First-principles data

## MgHg3Se3Te (P3m1)
HSE06 results
calculated band gap: 0.00 eV

## SnIn4Se7 (P-3m1)
HSE06 results
calculated band gap: 0.00 eV